First-principles data

When reacted O3 (split into H2O2 (with H2 from the slab, on Ru) and O (on Ru)) on Ru(0001) slab with H adatoms in threefold fcc sites at full monolayer coverage (θ = 0.99 nm⁻²) is calculated with r2SCAN on r2SCAN+rVV10 geometries (remark: other products may be lower), the surface work function in the presence of the adsorbate is 5.26 eV.

When Al interstitial in a-La2O3 (E_F = (E_VBM + E_CBM)/2) is calculated with PBEsol on r2SCAN geometries (remark: not checked against measurements; a learned potential made the glass; this method may prefer other sites), the charge state with the lowest formation energy is 3 e.

We ran B2GP-PLYP-D3(BJ)//ωB97X-D3(BJ) on dissociative electron ionisation of isolated AsH2(SiH3) to AsH(SiH3)⁺ + H + 2e⁻ (cation rearranged) (remark: not checked against measurements) and found that its thermodynamic threshold (T = 0 K) is 11.03 eV.

We ran PBEsol ΔSCF on r2SCAN+rVV10 geometries on a surface O atom (bonded to Si, and to Zr of the adsorbate; 0.3 Å below the adsorbate-free surface's top heavy atom) beside the adsorbed product of the step O-Zr(NMe2)3* → O-ZrH(NMe2)2* + MeN=CH2 (earlier: Zr(NMe2)4 binds at O-H and loses NMe2 as HNMe2) on α-cristobalite SiO2(101) with 4.9 single silanols per nm² (coverage 0.61 per nm²) (remark: its lab check passed, but had no case like this; the product may have lower forms) and found that its O 1s core-electron binding energy (CEBE) from the adsorbate-free substrate's vacuum level on a scale anchored to one measured line is 536.44 eV and its O 1s core-level shift with respect to the substrate line is -1.50 eV.